otherwise H-covered Si(001)-2×1 with unrebonded SB steps, reaction SiCl2(g) → SiCl2* (addition to dangling bonds; the Si atom bridges the two sites) at two neighbouring atoms of a step's edge (bare Si and bare Si), 4.73 nm² cell by r²SCAN+rVV10 (remark: this method missed its lab check on barriers; a spin crossing wasn't calculated; no saddle was found) -> activation barrier (from the start of the path) 0.00 eV
F-covered SiO$_{2}$(0001) (α-quartz, 9.7 F/nm²), etch step (*O)2SiF2 + CF4(g) → (*O)SiF3 + *OCF3 (CF4 breaking the Si-O back bond), computational cell spanning 1.44 nm² in the surface plane by HSE06-D3(BJ)//r²SCAN+rVV10 (remark: r2SCAN+rVV10 missed its lab check on barriers) -> activation barrier (from the adsorbed state) 4.19 eV, transition-state energy (relative to the separated reactants) 4.07 eV, reverse barrier 2.33 eV, overall barrier (largest rise from any state to a later one) 4.19 eV
a-Si$_{3}$N$_{4}$ with 4.3 NH$_{2}$/nm² and 4.3 NH/nm², reaction N-H* + SiH3(NSi2H6) → N-SiH2(NSi2H6)* + H2, cell footprint 1.16 nm² by optB88-vdW//r²SCAN+rVV10 (remark: r2SCAN+rVV10 missed its lab check on barriers; a lower path may exist; an unconfirmed saddle; its edge-sharing tetrahedra may be unusually reactive; one patch of a glass that a learned potential made; the slab has a lower form) -> activation barrier (from the adsorbed state) 1.08 eV, transition-state energy (relative to the separated reactants) 0.27 eV
(001)-oriented Si with an otherwise H-saturated 2×1 surface reconstruction, reaction SnH3* + H* → SnH2* + H2(g) (elimination from an adsorbed fragment; the group's H leaves with the other site's H) at the two atoms of one dimer (Ge-SnH3 and Ge-H), calculated in a cell of 2.36 square nanometers by RPBE//r²SCAN+rVV10 (remark: not checked against measurements) -> activation barrier 1.44 eV